clean Si(100)-p(2×2) buckled-dimer surface after addition of 3.4 HCl per nm², recoil ejection of SiCl from the surface, COM kick to SiCl along the outward normal, 3 Si-Si bonds to slab, group's Si at depth 1.95 Å from topmost atom, A_cell = 1.18 nm², T = 0 K by DFT (r2SCAN) (remark: this method missed its lab check on differences between elements' cohesive energies) → ΔE for removal of neutral SiCl to infinity (all atoms frozen) 6.29 eV